Simulation summary

RuPt in P4/nmm, Ni substituting for Pt, 1 in 16 by MACE-MPA-0 (machine-learned potential) → substitution energy 0.23 eV
Zn₂HfO₄ in Imma, substitutional boron impurity at the zinc site (4-fold site), 1 out of 8 by MACE-MPA-0 (machine-learned potential) → substitution energy 1.28 eV